Computed values

| Compound | Space group | Method | High-frequency relative permittivity | Ionic dielectric constant ε$_{ion}$ | Refractive index | Linear birefringence | sub-gap reflectivity R | Electronic polarizability [Å³ per formula unit] |
|---|---|---|---|---|---|---|---|---|
| SrAgP | P63/mmc | DFT-r2SCAN | 11.0 | 10.4 | 3.32 | 0.716 | 0.288 | 12.8 |